Calculations on the band of the skeletal bend at CH bonded to two C and Ru (mixed with the antisymmetric Ru-C stretch of CH bonded to two C and Ru; the lower in wavenumber of 2 such; 2 modes per cell) at the reacting site before the step O-Ru(C5H5)* + HCOOH → O-Ru(O2CH)* + CpH (earlier: RuCp2 binds at O-H and loses Cp as CpH) on SiO2(101) (α-cristobalite, 4.9 single silanols/nm²) (1.6 nm² supercell) with rev-vdW-DF2 (remark: not checked against measurements) yield an infrared band strength per cell for out-of-plane polarisation of 1.6 km/mol.
Calculations on Cl_i in a-In-Ga-Zn-O (In:Ga:Zn = 5:1:6) (per-site values, averaged) with HISS (remark: a learned potential made the glass; not checked against measurements; a lower hop is often missed; one hop doesn't show how mobile it is) yield a lowest single-hop migration barrier of Cl, charge -1 of 1.59 eV.